## HCOOH adsorbed on fluorinated bixbyite In2O3(111) with 3.4 bridging F per nm², coverage 0.56 per nm², reacted: split into CHO2 (on In) and H (on O), 1 O-H bond opened
HSE06-D3//r2SCAN+rVV10 results
remark: not checked against measurements; other products may be lower
E_ads for reactive adsorption from the gas phase (negative if exothermic): -1.85 eV

## SiMe4 adsorbed on bare β-Si3N4(0001), coverage 0.67 per nm², reacted: split into SiC4H9 (on Si) and 3 × H (on N), 3 C-H bonds opened
RPBE-D3//r2SCAN+rVV10 results
remark: not checked against measurements; the surface is metastable, as it has a lower form; other products may be lower
E_ads for reactive adsorption from the gas phase (negative if exothermic): -6.86 eV